Computed values

gallium zinc oxide (amorphous, 1 Ga per 1 Zn), O atom (bonded to 3 Ga and 1 Zn; 3.47 Å from the defect) at an O vacancy (charge +2; the missing O was bonded to 2 Ga and 1 Zn; nearest metals Zn at 1.6 Å, Ga at 2.2 Å, Ga at 2.6 Å, Zn at 3.2 Å and Ga at 3.3 Å)
functional: LAK on r²SCAN geometries
remark: such values missed their lab check; a learned potential made the glass; includes a lasting rearrangement of the glass
¹⁷O quadrupole coupling constant (C_Q): 2.37 MHz

gallium zinc oxide (amorphous, 1 Ga per 2 Zn), O atom (bonded to 1 Ga and 3 Zn; 3.35 Å from the defect) at interstitial H (charge -1; as a hydroxyl; nearest metals Zn at 2.3 Å, Zn at 2.4 Å, Zn at 2.6 Å, Zn at 2.7 Å and Ga at 3.0 Å)
functional: r²SCAN
remark: such values missed their lab check; a learned potential made the glass; metals trap two of the electrons, and in HSE06 such forms are almost never as stable as charge +1; includes a lasting rearrangement of the glass; the sign means little, as η is near 1
¹⁷O quadrupole coupling constant (C_Q): 3.04 MHz
EFG asymmetry parameter η: 0.93

indium zinc oxide (amorphous, 1 In per 3 Zn), O atom (bonded to 1 In and 3 Zn; 3.39 Å from the defect) at interstitial H (charge +1; as a hydroxyl; nearest metals Zn at 2.3 Å, Zn at 2.4 Å, In at 2.7 Å, Zn at 2.9 Å and Zn at 3.2 Å)
functional: r²SCAN
remark: such values missed their lab check; a learned potential made the glass; includes a lasting rearrangement of the glass
¹⁷O quadrupole coupling constant (C_Q): 2.36 MHz
EFG asymmetry parameter η: 0.40

amorphous In-Ga-Zn oxide (In:Ga:Zn = 2:1:3), O atom (bonded to 3 In and 1 Zn; 3.84 Å from the defect) at an O vacancy (charge +2; the missing O was bonded to 2 In and 2 Zn; nearest metals In at 2.4 Å, In at 2.4 Å, Zn at 2.6 Å, Zn at 3.4 Å and Zn at 3.5 Å)
functional: LAK on r²SCAN geometries
remark: such values missed their lab check; a learned potential made the glass
¹⁷O quadrupole coupling constant (C_Q): 2.09 MHz

gallium zinc oxide (amorphous, 2 Ga per 1 Zn), O atom (of a hydroxyl; neighbours Ga at 1.92 Å (which has 4 O), Zn at 2.04 Å (4 O), Zn at 2.43 Å (5 O); H at 0.992 Å; 0.99 Å from the defect) at interstitial H (charge -1; as a hydroxyl; nearest metals Zn at 2.3 Å, Ga at 2.4 Å, Ga at 2.5 Å, Ga at 2.7 Å and Ga at 2.8 Å)
functional: LAK on r²SCAN geometries
remark: such values missed their lab check; a learned potential made the glass; metals trap two of the electrons; includes a lasting rearrangement of the glass
¹⁷O quadrupole coupling constant (C_Q): 5.81 MHz
EFG asymmetry parameter η: 0.52

indium gallium oxide (amorphous, 1 In per 5 Ga), O atom (bonded to 4 Ga at 1.96 to 2.19 Å), melt-quench model no. 3, without defects
functional: r²SCAN
remark: such values missed their lab check; a learned potential made the glass
¹⁷O quadrupole coupling constant (C_Q): -2.07 MHz
EFG asymmetry parameter η: 0.29

amorphous In-Ga-Zn oxide (In:Ga:Zn = 2:3:1), O atom (bonded to 3 In and 1 Ga; 2.96 Å from the defect) at an O vacancy (charge 0; the missing O was bonded to 2 In and 2 Ga; nearest metals Ga at 1.6 Å, In at 1.8 Å, In at 2.5 Å, Ga at 2.8 Å and Zn at 2.9 Å)
functional: LAK on r²SCAN geometries
remark: such values missed their lab check; a learned potential made the glass; the sign means little, as η is near 1
¹⁷O quadrupole coupling constant (C_Q): -2.84 MHz

amorphous In-Zn oxide (In:Zn = 2:1), O atom (bonded to 4 In; 2.77 Å from the defect) at an O vacancy holding one H (charge -1; as H on metal; the missing O was bonded to 3 In and 1 Zn; nearest metals In at 1.9 Å, In at 2.1 Å, In at 2.6 Å, Zn at 2.7 Å and In at 2.9 Å)
functional: LAK on r²SCAN geometries
remark: such values missed their lab check; a learned potential made the glass; it may ionize in a larger cell; metals trap two of the electrons, and in HSE06 such forms are almost never as stable as charge +1
¹⁷O quadrupole coupling constant (C_Q): -1.81 MHz

non-crystalline In–Ga–Zn oxide with [In]:[Ga]:[Zn] = 4:1:1, O atom (bonded to 2 In and 2 Ga at 1.84 to 2.48 Å), melt-quench model no. 7, without defects
functional: HSE06 on r²SCAN geometries
remark: such values missed their lab check; a learned potential made the glass
¹⁷O quadrupole coupling constant (C_Q): -3.89 MHz

amorphous InGaZnO4 generated with a cooling rate of 3 K/ps, O atom (bonded to 1 In, 2 Ga and 1 Zn; 2.92 Å from the defect) at an O vacancy (charge +2; the missing O was bonded to 3 Ga; nearest metals Ga at 1.6 Å, Ga at 2.1 Å, Ga at 2.7 Å, Ga at 2.7 Å and In at 3.2 Å)
functional: HSE06 on r²SCAN geometries
remark: such values missed their lab check; a learned potential made the glass; includes a lasting rearrangement of the glass
¹⁷O quadrupole coupling constant (C_Q): -2.54 MHz

non-crystalline In–Ga–Zn oxide with [In]:[Ga]:[Zn] = 3:2:1, O atom (bonded to 2 In and 1 Ga at 1.83 to 2.22 Å), melt-quench model no. 6, without defects
functional: HSE06 on r²SCAN geometries
remark: such values missed their lab check; a learned potential made the glass
¹⁷O quadrupole coupling constant (C_Q): 5.29 MHz

indium gallium oxide (amorphous, 2 In per 1 Ga), O atom (bonded to 4 In; 3.31 Å from the defect) at interstitial H (charge -1; as a hydroxyl; nearest metals Ga at 2.4 Å, In at 2.5 Å, In at 2.6 Å, In at 2.6 Å and In at 2.9 Å)
functional: HSE06 on r²SCAN geometries
remark: such values missed their lab check; a learned potential made the glass; it may ionize in a larger cell; metals trap two of the electrons, and in HSE06 such forms are almost never as stable as charge +1; the sign means little, as η is near 1
¹⁷O quadrupole coupling constant (C_Q): 3.02 MHz

amorphous In-Ga-Zn oxide (In:Ga:Zn = 2:1:2), O atom (bonded to 2 In, 1 Ga and 1 Zn at 1.85 to 2.56 Å), defect-free, quenched sample 7
functional: r²SCAN
remark: such values missed their lab check; a learned potential made the glass
¹⁷O quadrupole coupling constant (C_Q): 3.42 MHz
EFG asymmetry parameter η: 0.88

amorphous In-Ga oxide (In:Ga = 1:2), O atom (bonded to 1 In and 2 Ga; 3.85 Å from the defect) at an O vacancy holding two H (charge 0; as two H on metals; the missing O was bonded to 3 Ga; nearest metals Ga at 1.9 Å, Ga at 2.3 Å, Ga at 2.4 Å, Ga at 2.9 Å and Ga at 3.0 Å)
functional: LAK on r²SCAN geometries
remark: such values missed their lab check; a learned potential made the glass
¹⁷O quadrupole coupling constant (C_Q): 4.96 MHz

gallium zinc oxide (amorphous, 5 Ga per 1 Zn), O atom (bonded to 3 Ga; 3.60 Å from the defect) at an O vacancy holding one H (charge +1; as H on metal; the missing O was bonded to 2 Ga and 1 Zn; nearest metals Ga at 1.8 Å, Ga at 2.2 Å, Zn at 2.4 Å, Ga at 2.9 Å and Ga at 3.1 Å)
functional: LAK on r²SCAN geometries
remark: such values missed their lab check; a learned potential made the glass
¹⁷O quadrupole coupling constant (C_Q): 5.58 MHz

non-crystalline In–Ga–Zn oxide with [In]:[Ga]:[Zn] = 1:1:2, O atom (bonded to 1 Ga and 3 Zn; 3.10 Å from the defect) at interstitial H (charge -1; as a hydroxyl; nearest metals Zn at 2.5 Å, Zn at 2.5 Å, Zn at 2.7 Å, Ga at 2.8 Å and In at 3.1 Å)
functional: HSE06 on r²SCAN geometries
remark: such values missed their lab check; a learned potential made the glass; it may ionize in a larger cell; metals trap two of the electrons, and in HSE06 such forms are almost never as stable as charge +1; includes a lasting rearrangement of the glass
¹⁷O quadrupole coupling constant (C_Q): -3.54 MHz

Ga2O3 in the amorphous state, O atom (bonded to 3 Ga at 1.84 to 2.04 Å), melt-quench model no. 5, without defects
functional: HSE06 on r²SCAN geometries
remark: such values missed their lab check; a learned potential made the glass
¹⁷O quadrupole coupling constant (C_Q): 5.77 MHz

non-crystalline In–Ga–Zn oxide with [In]:[Ga]:[Zn] = 1:3:6, O atom (bonded to 3 Ga at 1.85 to 1.93 Å), melt-quench model no. 7, without defects
functional: HSE06 on r²SCAN geometries
remark: such values missed their lab check; a learned potential made the glass
¹⁷O quadrupole coupling constant (C_Q): 5.69 MHz

indium zinc oxide (amorphous, 1 In per 2 Zn), O atom (bonded to 4 Zn; 3.82 Å from the defect) at interstitial H (charge -1; as a hydroxyl; nearest metals Zn at 2.2 Å, Zn at 2.5 Å, Zn at 2.6 Å, In at 2.8 Å and In at 2.9 Å)
functional: LAK on r²SCAN geometries
remark: such values missed their lab check; a learned potential made the glass; it may ionize in a larger cell; metals trap two of the electrons, and in HSE06 such forms are almost never as stable as charge +1
¹⁷O quadrupole coupling constant (C_Q): 1.62 MHz

indium zinc oxide (amorphous, 5 In per 1 Zn), O atom (bonded to 4 In at 2.11 to 2.28 Å), melt-quench model no. 5, without defects
functional: r²SCAN
remark: such values missed their lab check; a learned potential made the glass
¹⁷O quadrupole coupling constant (C_Q): 1.90 MHz
EFG asymmetry parameter η: 0.44

non-crystalline In–Ga–Zn oxide with [In]:[Ga]:[Zn] = 1:3:2, O atom (bonded to 3 Ga at 1.80 to 2.10 Å), melt-quench model no. 6, without defects
functional: HSE06 on r²SCAN geometries
remark: such values missed their lab check; a learned potential made the glass
¹⁷O quadrupole coupling constant (C_Q): 5.69 MHz

amorphous In-Ga-Zn oxide (In:Ga:Zn = 1:4:1), O atom (neighbours Ga at 1.90 Å (which has 5 O), Zn at 1.99 Å (3 O), In at 2.20 Å (5 O), In at 2.22 Å (5 O); 2.56 Å from the defect) at interstitial H (charge -1; as H on metal; nearest metals Zn at 1.8 Å, In at 1.9 Å, Ga at 2.9 Å, Zn at 2.9 Å and In at 3.1 Å)
functional: r²SCAN
remark: such values missed their lab check; a learned potential made the glass; usually not the lowest form at this charge
¹⁷O quadrupole coupling constant (C_Q): 3.03 MHz
EFG asymmetry parameter η: 0.51

amorphous In-Ga-Zn oxide (In:Ga:Zn = 10:1:1), O atom (of a hydroxyl; neighbours In at 2.16 Å (which has 6 O), In at 2.22 Å (5 O), In at 2.46 Å (6 O); H at 0.970 Å; 0.97 Å from the defect) at interstitial H (charge +1; as a hydroxyl; nearest metals In at 2.5 Å, In at 2.6 Å, In at 2.6 Å, In at 2.8 Å and In at 3.1 Å)
functional: HSE06 on r²SCAN geometries
remark: such values missed their lab check; a learned potential made the glass; includes a lasting rearrangement of the glass
¹⁷O quadrupole coupling constant (C_Q): -5.67 MHz
EFG asymmetry parameter η: 0.31

indium zinc oxide (amorphous, 1 In per 5 Zn), O atom (bonded to 1 In and 3 Zn at 1.94 to 2.17 Å), melt-quench model no. 4, without defects
functional: HSE06 on r²SCAN geometries
remark: such values missed their lab check; a learned potential made the glass; the sign means little, as η is near 1
¹⁷O quadrupole coupling constant (C_Q): 2.76 MHz